Computed values

cyclo[CCCHCH(O)CHCH]* + * → cyclo[CCCHCCH(O)CH]* + H* over Ir(100) by rev-vdW-DF2 (remark: this method missed its lab check) → energy barrier for the surface reaction from the adsorbed initial state 1.40 eV
BH$_3$* → BH$_2$* + H* on Ru(0001) with 3.1 nm⁻² of preadsorbed N,N'-dimethylacetamidinate, 1.59 nm² cell, Me-amd: N,N'-dimethylacetamidinate by optB88-vdW//rev-vdW-DF2 (remark: the same calculation in rev-vdW-DF2 missed its lab check on clean surfaces' barriers) → energy barrier for the surface reaction from the adsorbed initial state 0.20 eV, reverse activation energy relative to the separately adsorbed products 0.18 eV
the reaction Rh(EtCp)(cod)* → Rh(cyclo[CCH2CH2CHCHCH2CH2CH])(EtCp)* + H* on Rh(211) precovered with 7.9 O per nm², 1.78 nm² cell, cod: 1,5-cyclooctadiene by optB88-vdW//rev-vdW-DF2 (remark: the same calculation in rev-vdW-DF2 missed its lab check on clean surfaces' barriers; the layer rearranges into a higher form than its reference, and a lower one may exist) → energy barrier for the surface reaction from the adsorbed initial state 1.06 eV, TS energy vs. gas-phase reactant -0.77 eV